Calculated properties

[HSEsol] Zr4FeN2 [Cmcm], spin-unpolarized: calculated band gap = 0.0 eV
[r2SCAN+D3(BJ)] Sr2SeI2 [P-3m1]: hole mass (harmonic mean over directions) = 0.719 m_e, median energy of the optical transitions = 7.083 eV
[r²SCAN] NaAlSi [P4/nmm]: formation energy = -0.2 eV/atom
[GGA-PBEsol] AuGaO2 [P63/mmc]: density of states within about 0.2 eV of the Fermi level = 0.091 states/eV per atom
[r²SCAN] Ba2BiAsO2Te3 [Cm]: calculated band gap = 1.1 eV
[SevenNet-l3i5 (machine-learned potential)] V6WFe [Amm2], +0.5% biaxial strain in the (001) plane: volume = 13 Å³/atom
[r²SCAN] Au3Cu [Pm-3m], +1% biaxial strain in the (110) plane (remark: doubtful): density of states within about 0.2 eV of the Fermi level = 0.315 states/eV per atom, mean Fermi velocity = 9.062 10⁵ m/s
[SevenNet-0 (machine-learned potential)] Sb2Ga2NAs3 [P3m1]: formation energy = 0.1 eV/atom
[evGW0@r2SCAN] Ca2Ga2O5 [Ima2], biaxial ε_∥ = -1%, (001) plane: calculated smallest direct gap = 4.712 eV
[revTPSS] Mg2ZrTiO6 [P4/mmm]: calculated band gap = 0.6 eV
[HSE] CaTiAs2O8 [C2/m]: calculated smallest direct gap = 3.855 eV, median energy of the optical transitions = 10.61 eV
[G0W0+BSE] SrPbTeO6 [P312]: binding energy of the lowest direct exciton = 0.638 eV, refractive index at 589 nm with excitons = 2.031
[r²SCAN] ZrPdHg2 [P4/mmm]: density of states within about 0.2 eV of the Fermi level = 0.871 states/eV per atom
[BEEF-vdW] BaMgO2 [P4/nmm]: calculated smallest direct gap = 3.030 eV
[GGA-PBEsol] Zr4Ni7Ge6 [Im-3m]: formation energy = -0.7 eV/atom
[r2SCAN0] PtSTe [F-43m]: volume = 25 Å³/atom